First-principles data

| compound | space group | case | functional | remark | result | expt. |
|---|---|---|---|---|---|---|
| diamond cubic Si | No. 227 | Ir$_{i}$, spin-polarized, total moment 0 μB at charge state +1 and 1 μB at charge state 0 | HISS | the spin is unsure; this method missed its lab check | (0/+1) level relative to the valence band maximum 0.47 eV; donor ionization energy (0/+1) 0.95 eV | Si (Fd-3m): defect level below the conduction band 0.16 eV (for Ir, donor, interstitial, tentative assignment) |
| transition state of the gas-phase protolysis WOCl4 + (CH3)2NNH2 → WO(CH3N(CH3)NH)Cl3 + HCl | - | on the S = 0 spin surface | ωB97X-D3(BJ) | - | r(W–Cl) for the bond being broken 2.81 Å; W-Cl Mayer bond order (breaking bond) 0.38; r(H–N) for the bond being broken 1.39 Å; H-N Mayer bond order (breaking bond) 0.28; incipient W–N bond distance 2.07 Å; forming-bond W-N Mayer BO 1.27 | - |
| dissociation of adsorbed Mo(PF$_3$)$_5$ into adsorbed Mo(PF$_3$)$_4$ and PF$_3$ on the Si-terminated (112) surface of tetragonal MoSi$_2$ | - | - | harmonic transition-state theory on rev-vdW-DF2 | this method missed its lab check on barriers | log10(k$_f$/s⁻¹) at 200 °C 0.4; log10(k$_f$/s⁻¹) at 300 °C 2.8; log10(k$_f$/s⁻¹) at 400 °C 4.5 | - |
| InGaZnO$_4$ in a low-density amorphous state at 5.24 g/cm³ | - | O atom (bonded to 1 In and 2 Ga at 1.90 to 2.13 Å), undefected host, quenched structure no. 8 | r²SCAN | such values missed their lab check; a learned potential made the glass | ¹⁷O C_Q 6.13 MHz; electric field gradient asymmetry parameter 0.49 | - |
| bare TiN(100) slab | - | recoil ejection of N from the surface, kick 50° from the outward normal at a random open azimuth to the N atom, which has 5 N-Ti bonds to the surface and is outermost, 0.71 nm² cell at 0 K, one trajectory after a recoil of 12.61 eV | r2SCAN molecular dynamics | - | local moment μ_N (within atomic spheres, t = 6.34 fs) 0.00 Bohr magnetons; local moment μ_N (within atomic spheres, t = 12.65 fs) 0.00 Bohr magnetons; local moment μ_N (within atomic spheres, t = 18.67 fs) 0.53 Bohr magnetons; local moment μ_N (within atomic spheres, t = 26.6 fs) 1.02 Bohr magnetons; local moment μ_N (within atomic spheres, t = 37.5 fs) 1.46 Bohr magnetons; local moment μ_N (within atomic spheres, t = 51.65 fs) 1.67 Bohr magnetons | - |
| the coincidence interface of Al(111) with N-terminated TiN(111) | - | matched at 13:12 surface cells, rotated by 16.1°, TiN strained by -1.7% and -1.7% | PBEsol | the same calculation in r2SCAN missed its lab check; an idealized interface; the clean interface may be only metastable | interfacial adhesion energy 4.35 J/m2; work of separation, with each side retaining its own interfacial atoms 4.67 J/m2 | - |
| a-InGaZnO (In:Ga:Zn = 1:3:6) | - | In atom (bonded to 5 O and 1 H; to 6 O without the defect; 2.05 Å from the defect) at an O vacancy holding one H (charge +1; as H on metal; the missing O was bonded to 2 In, 1 Ga and 1 Zn; nearest metals In at 1.8 Å, Zn at 2.2 Å, Ga at 2.2 Å, In at 2.5 Å and Zn at 3.4 Å) | LAK on r2SCAN geometries | such values missed their lab check, which had only other elements; a learned potential made the glass; includes a lasting rearrangement of the glass | ¹¹⁵In quadrupolar coupling constant C_Q -196 MHz | - |
| isolated neutral F–V atom pair | - | ΔE = E$_{pair}$ − ΣE_atom, lowest electronic state identified | scalar-relativistic MP2 | not checked against measurements | interaction energy at a separation of 1 Å 26.42 eV; interaction energy at a separation of 1.1 Å 13.80 eV; interaction energy at a separation of 1.2 Å 5.679 eV; interaction energy at a separation of 1.3 Å 0.753 eV; interaction energy at a separation of 1.4 Å -2.253 eV; interaction energy at a separation of 1.5 Å -4.142 eV | - |
| monoclinic ZrO2 | P21/c | Si on Zr's site, net spin 1 μB at charge +1 and 0 μB at charge 0, in a metastable form at charge +1 | DD-r2SCAN + one-dimensional multiphonon theory with HSE06 coupling | the host also self-traps holes; from an extrapolated curve; near or past the s-wave limit, so it only shows fast capture; such values missed their lab check badly, and real capture can be far faster | hole-capture cross section of the 0 charge state at room temperature, direct multiphonon process 2.6e-14 cm² | - |
| W on Mo's site beside O on S's site in free-standing monolayer 2H-MoS2 | - | - | r2SCAN+rVV10 | a lower bound, as the guest's own compounds aren't counted; not checked against measurements | formation energy in the neutral charge state (Mo-rich, bcc W and O$_2$ gas as the W and O reservoirs) -2.59 eV; formation energy in the neutral charge state (S-rich, bcc W and O$_2$ gas as the W and O reservoirs) -3.98 eV | - |
| O/W(110) with 14.2 O atoms nm⁻² adsorbed on the originally clean surface | - | 0.85 nm² supercell | r2SCAN+rVV10 | this method missed its lab check on level shifts | E$_{vac}$ − E$_F$ 6.47 eV; work function shift with respect to the unmodified surface 1.53 eV | - |
| H$_3$PO$_4$-mediated Si–N bond cleavage in the Si(OH)$_3$-NHSiH$_3$ cluster model of SiN_x in water | - | 3 additional explicit H₂O, etchant at 1 mol L⁻¹, associative reaction path | ωB97M-V/C-PCM//B3LYP-D4 | this method missed its lab check | G(reactant complex) − G(separated reactants) at 25 °C 23.8 kJ/mol; Gibbs free energy change at 25 °C from the separated reactants to transition state 1 (Si-O bond-forming step) 39.8 kJ/mol; ΔG(INT) vs. separated reactants (adduct, 25 °C) 1.1 kJ/mol; Gibbs energy of the Si–N cleavage transition state (TS2) at 25 °C measured from the reactants at infinite separation 11.5 kJ/mol; Gibbs energy ΔG of the post-reactive complex relative to the reactants at infinite separation (25 °C) -36.4 kJ/mol | - |
| methylated amorphous SiO2 (a model of SiOCH), with 2.8 Si-CH3 and 1.4 OH per nm² | - | diethyl disulfide adsorbed, 1.45 nm² cell | r2SCAN+rVV10 | one patch of a glass that a learned potential made; the slab may have a lower form | shortest distance from the molecule's S to the surface's H 2.23 Å; total Bader charge of the adsorbed molecule 0.06 e | - |
| In$_2$O$_3$ in the amorphous phase | - | O atom (bonded to 4 In at 2.10 to 2.30 Å), undefected host, quenched structure no. 4 | HSE06 on r2SCAN geometries | such values missed their lab check; a learned potential made the glass | ¹⁷O C_Q 2.29 MHz | - |
| beta-Ga$_2$O$_3$ | - | Li$_{i}$, q = +1, w/o free-carrier scattering, directional avg. | HSE06 (partly with r2SCAN force constants) + T-matrix and Boltzmann transport | the same calculation in r2SCAN missed its lab check on dopants that give free carriers; the defect's scattering is probably a little low | threshold defect concentration (10% decrease in lattice thermal conductivity κ$_{lat}$, 300 K) 8.9e+19 cm⁻³ | - |
| bare Cu(111) | - | I atom (bonded to 3 Cu of the surface; one of 2 alike) of intact adsorbed SiH2I2, coverage 1.14 per nm² | PBEsol ΔSCF on r2SCAN+rVV10 geometries | not checked against measurements; partly dissociated, with a bond stretched by over 18%; at best metastable, as a reacted form is lower | BE(I 3d5/2) + Φ(adsorbate-free surface) − BE(I 3d5/2, I bonded to Si in SiH$_2$I$_2$ gas) -2.02 eV | - |